Calculated properties

(11-20) trigonal GaAl2P3 surface [No. 156], d_slab = 5.8 Å by DFT-PBE => ionization potential (IP) 5.6 eV
orthorhombic MgTa2O6 (magnesium ditantalate) [No. 31], (010) facet, d_slab = 11.0 Å by DFT-PBEsol => ionization potential (IP) 7.3 eV
(11-20) trigonal Ge2SiC surface [No. 156], d_slab = 7.2 Å by DFT-PBE => ionization potential (IP) 4.7 eV
trigonal YF3 (yttrium(III) fluoride) [No. 164], (10-10) facet, d_slab = 6.8 Å by DFT-PBEsol => ionization potential (IP) 8.9 eV
(10-10) 2H-aluminum monophosphide surface, d_slab = 10.0 Å by DFT-HSE06 => ionization potential (IP) 6.2 eV
(11-20) rhombohedral LiInAsCl surface [No. 160], d_slab = 6.3 Å by SCAN => ionization potential (IP) 5.2 eV
BeSiP2 [R3m], (11-20) surface, 9.0 Å film by PBE+D3 => ionization potential (IP) 5.2 eV
(010) monoclinic ordered Hf0.5Ti0.5O2 surface [No. 7], d_slab = 5.3 Å by DFT-HSE06 => ionization potential (IP) 9.1 eV
GaSe (gallium monoselenide), point defect V_{Se}^0 in a sheet, 64-atom supercell by DFT-PBE => ionization potential (IP) 5.5 eV
ε-gallium monotelluride, 2D sheet, thickness of 3 layers by r2SCAN+D4 => ionization potential (IP) 4.9 eV; vs experimental value: GaTe (C2/m): ionisation energy = 4.95 eV
trigonal ZrSSe [No. 164], 2D sheet, thickness of 4 layers by rev-vdW-DF2 => ionization potential (IP) 6.0 eV
rhombohedral Bi2SSeTe [No. 160], 2D sheet, thickness of 3 layers by PBE+D3(BJ) (remark: doubtful) => ionization potential (IP) 5.8 eV
(10-10) hexagonal cadmium(II) telluride surface, d_slab = 4.0 Å by DFT-PBE => ionization potential (IP) 5.4 eV; vs experimental value: CdTe (F-43m): ionisation energy = 5.72 eV
tetragonal CuI (cuprous iodide) [No. 129], 2D sheet, thickness of 2 layers by r2SCAN+D3(BJ) => ionization potential (IP) 4.8 eV; vs experimental value: CuI (F-43m): ionisation energy = 5.2 eV
(110) zinc-blende gallium mononitride surface [No. 216], d_slab = 4.9 Å by WC => ionization potential (IP) 5.5 eV; vs experimental value: GaN (P63mc): ionisation energy = 7.5 eV (p-type; sum of electron affinity and band gap)
monoclinic BiSb3Se3Te3 [No. 8], 2D sheet, 1L nanosheet by DFT (LDA) => ionization potential (IP) 5.3 eV